How well do first-principles methods describe Sc3CSn (Pm-3m)?

Lattice constant a: expt.: 4.516 Å (cubic antiperovskite) | calculated: GGA-PBEsol 4.484 Å; GGA-PBE 4.535 Å; r²SCAN 4.53 Å